We ran DFT-r2SCAN on the (010) face of CsHIF7 in P-1 (film 15.5 angstroms in thickness) and found that its EA is 3.2 eV.
When a (100)-cut slab of K2CdGeSe4 (slab thickness of about 8 Å, indexed in the ordered cell, Se atoms nearest the surface replaced with Te) is calculated with DFT (LDA), the EA is 4.0 eV.
When the (010) face of GaAlNSb in Cc (film 11.2 angstroms in thickness) is calculated with optB88-vdW, the EA is 4.1 eV.
When a (001)-cut slab of MgAs2 (approximately 8 Å thick, with Sb on the outermost As sites) is calculated with optB88-vdW, the EA is 3.5 eV.
When the (100) face of ordered Mg0.8Zn0.2Se in I-4m2 (film 4.1 angstroms in thickness) is calculated with DFT-r2SCAN, the EA is 3.1 eV.
When a (100)-cut slab of Mg3Hf2TiN6 (slab thickness of about 13 Å, indexed in the ordered cell, Mg atoms nearest the surface replaced with Zn) is calculated with MS0, the EA is 3.0 eV.
We ran DFT-r2SCAN on the (100) face of ordered Ga0.2Al0.8N in I-4 (film 7.0 angstroms in thickness) and found that its EA is 5.1 eV.
When the (11-20) face of trigonal potassium hexahydridosilicate (film 7.9 angstroms in thickness) is calculated with HISS, the EA is 2.1 eV.
We ran r2SCAN+D3(BJ)-ATM on the (311) face of α-lithium oxide (film 9.7 angstroms in thickness) and found that its EA is 1.3 eV.
When the (11-20) surface of ScAgTe2 in R3m (8.4 Å film) is calculated with DFT-HSE06, the EA is 3.9 eV.
When the (100) face of SrGaAlSe4 in P4/nbm (film 15.3 angstroms in thickness) is calculated with DFT (LDA), the EA is 4.3 eV.
When a 2D slab of PtSe2Br2 in C2/m (3-layer-thick film) is calculated with optB88-vdW, the EA is 5.4 eV.
When the (100) surface of In2Al3P5 in C2 (17.8 Å film) is calculated with HSEsol, the EA is 3.4 eV.
When the (010) face of Ag2ZnIn2S5 in Cm (film 6.0 angstroms in thickness) is calculated with DFT-HSE06, the EA is 4.7 eV.
When the (010) face of strontium metasilicate in Pna2_1 (film 11.3 angstroms in thickness) is calculated with r2SCAN+D3(BJ)-ATM, the EA is 1.1 eV.
When the (100) face of KLiZnTe2 in C2/m (film 6.0 angstroms in thickness) is calculated with DFT-r2SCAN, the EA is 2.0 eV.
We ran mBEEF on the (100) surface of RbK2NbO4 in I-42m (14.8 Å film) and found that its EA is 2.1 eV.
We ran DFT-r2SCAN on the (010) face of Ag2HgSnS3Te in Cm (film 8.2 angstroms in thickness) and found that its EA is 4.4 eV.
We ran DFT-r2SCAN on the (11-20) face of barium nitride hydride in P-3m1 (film 5.8 angstroms in thickness) and found that its EA is 1.1 eV.
When a 2D slab of Mo3S2Se3Te in Cm (2-layer-thick film) is calculated with rev-vdW-DF2 (remark: doubtful), the EA is 3.7 eV.
We ran vdW-DF-C09 on the (010) face of YBiO4 in C2/c (film 16.6 angstroms in thickness) and found that its EA is 6.0 eV.
We ran BEEF-vdW on the (110) surface of SrAuBi in F-43m (7.5 Å film) and found that its EA is 3.8 eV.
When the (010) face of BaSrCrO4 in P2_1/m (film 14.4 angstroms in thickness) is calculated with DFT-HSE06, the EA is 1.9 eV.
We ran WC on the (010) surface of BaSI in C2/m (9.5 Å film) and found that its EA is 2.7 eV.
When the (010) face of Mg2MnGaN4 in Pmn2_1 (film 11.4 angstroms in thickness) is calculated with SCAN, the EA is 3.1 eV.
We ran DFT-r2SCAN on a Bi atom occupying a Re lattice site in a sheet of ZrReS4 (1 out of 6) and found that its EA is 5.8 eV.
When the (100) face of LuBiO3 in Pnma (film 9.1 angstroms in thickness) is calculated with DFT-r2SCAN, the EA is 3.2 eV.
We ran rev-vdW-DF2+U on the (100) surface of BeZnS2 in Pmn21 (10.8 Å film) and found that its EA is 3.3 eV.
When the (110) surface of BaCaZnAs2 in Cmc21 (16.7 Å film) is calculated with vdW-DF-C09, the EA is 1.5 eV.
We ran DFT-HSE06 on the (111) surface of Ba2MgH6 in Fm-3m (4.6 Å film) and found that its EA is 0.7 eV.
When a (001) film of BaCaSn (about 10 Å thick) is calculated with DFT (LDA), the EA is 2.3 eV.
We ran DFT-r2SCAN on the (10-10) face of Cd5ZnSe6 in P31m (film 12.8 angstroms in thickness) and found that its EA is 4.2 eV.